Simulation summary

Q: What does HSE06 give for a Li–Fe defect pair (Li<sub>Ga</sub>–Fe<sub>Ga</sub>) in GaN (charge-state-specific ground-state geometry) (remark: not checked against measurements)?
A: The E<sub>f</sub>(strained) − E<sub>f</sub>(unstrained) for q = -1 at E<sub>F</sub> = E<sub>VBM</sub>, hydrostatic ΔV/V<sub>0</sub> = -1.5% is 33 meV, the E<sub>f</sub>(strained) − E<sub>f</sub>(unstrained) for q = -1 at E<sub>F</sub> = E<sub>VBM</sub>, hydrostatic ΔV/V<sub>0</sub> = +1.5% is -46 meV, the change in defect formation energy at -2% biaxial strain in the (001) plane for charge state -1, with the Fermi level at the VBM is -16 meV, the change in defect formation energy at +2% biaxial strain in the (001) plane for charge state -1, with the Fermi level at the VBM is -247 meV, the E<sub>form</sub>(ε = -1%) − E<sub>form</sub>(ε = 0), uniaxial σ ∥ [100], q = -1, E<sub>F</sub> = E<sub>V</sub>, lowest-energy orientation is -40 meV and the E<sub>form</sub>(ε = +1%) − E<sub>form</sub>(ε = 0), uniaxial σ ∥ [100], q = -1, E<sub>F</sub> = E<sub>V</sub>, lowest-energy orientation is -59 meV.